Computed values

Crystal & Symmetry & Case & Functional & Remark & Smallest-magnitude principal value of the ²⁹Si hyperfine tensor [MHz] & Intermediate-magnitude principal value of the ²⁹Si hyperfine tensor [MHz] & ²⁹Si A-tensor eigenvalue of greatest magnitude [MHz] \\
\hline
beta-SiC & - & V_{C}–V_{C} center, 3C polytype, charge +1, spin 1/2, about Cs symmetry, nucleus: Si with 3 C at 1.87 to 1.91 Å and 1 Si at 2.63 Å, with the most spin, mean of 2 alike & HSE & the isotropic part lacks core polarization & -190 & -192 & -281 \\
diamond cubic Si & Fd-3m & interstitial Au, charge 0, spin 1/2, about Td symmetry, nucleus: Si with 4 Si at 2.36 Å, 7.08 Å from the atom with the most spin, mean of 4 alike & HSE & this charge is never the stable one; probably depends on the cell's size; rough, as it's sensitive to the k-mesh; the isotropic part lacks core polarization & -4.64 & -4.64 & -4.70 \\
β-Si3N4 & P6_3/m & O_{N}, charge -2, spin 1/2, on the N site with 3 Si at a mean 1.74 Å, about C1 symmetry, nucleus: Si with 4 N at 1.71 to 1.74 Å, 5.1 Å from the atom with the most spin & HSE & this charge is never the stable one; the isotropic part lacks core polarization & -27.7 & -27.9 & -32.4 \\
zincblende SiGe & F-43m & P_{Si}–H_{i} center, an ordered alloy, charge +1, spin 1/2, about C3v symmetry, nucleus: Si with 4 Ge at 2.38 to 2.40 Å, 6.57 Å from the atom with the most spin, mean of 3 alike & HSE & this charge is never the stable one; rough, as it's sensitive to the k-mesh; the isotropic part lacks core polarization & -9.90 & -10.6 & -11.1 \\
Si2N2O & Cmc21 & O on N's site, charge 0, spin 1/2, about C1 symmetry, nucleus: Si with 1 O at 1.62 Å and 2 N at 1.75 Å, with the most spin & HSE & this charge is never the stable one; the isotropic part lacks core polarization & -924 & -925 & -1105 \\
α-quartz SiO2 & P3221 & Ge on Si's site next to Ge on Si's site, charge -1, spin 1/2, about C1 symmetry, nucleus: Si with 4 O at 1.58 to 1.63 Å, 3.2 Å from the atom with the most spin & HSE & this charge is never the stable one; the isotropic part lacks core polarization & -19.2 & -19.3 & -22.4 \\